{"formula": "MoRh4Zn3", "sg": "P4/mmm", "xc": "DFT (r2SCAN)", "formation energy [eV per atom]": -0.39}
{"formula": "SrPdGe", "sg": "P213", "xc": "DFT (r2SCAN)", "formation energy [eV per atom]": -0.79}
{"formula": "Ti3Pt5", "sg": "Fmmm", "xc": "DFT (r2SCAN)", "formation energy [eV per atom]": -0.95}
{"formula": "YCoSi2", "sg": "Cmcm", "xc": "DFT (r2SCAN)", "formation energy [eV per atom]": -0.75}
{"formula": "Pd2Bi", "sg": "Cmcm", "xc": "DFT (r2SCAN)", "formation energy [eV per atom]": -0.23}
{"formula": "KC3O4N3", "sg": "C2/m", "xc": "DFT (r2SCAN)", "formation energy [eV per atom]": -0.31}
{"formula": "CaMg30TiO32", "sg": "P4/mmm", "xc": "r2SCAN+U", "formation energy [eV per atom]": -3.01}
{"formula": "Ca2MnIr4Ge3", "sg": "P-4m2", "xc": "DFT (r2SCAN)", "formation energy [eV per atom]": -0.68}
{"formula": "Ra2Cu2Cm2Ti2O11", "sg": "P4/mmm", "xc": "r2SCAN+U", "formation energy [eV per atom]": -2.85}
{"formula": "La5Rh2Bi", "sg": "I4/mcm", "xc": "DFT (r2SCAN)", "formation energy [eV per atom]": -0.76}
{"formula": "K2TlUBr6", "sg": "C2/m", "xc": "r2SCAN+U", "formation energy [eV per atom]": -1.70}
{"formula": "Cs2NiCrSe4", "sg": "C2/c", "xc": "r2SCAN+rVV10", "formation energy [eV per atom]": -0.91}